First-principles data

## Ti (hcp) bicrystal with a (22-41) symmetric tilt boundary, rotation axis [1-100]
DFT-r2SCAN results
remark: not checked against measurements
bulk cleavage energy on the grain boundary planes: 4.07 J/m^2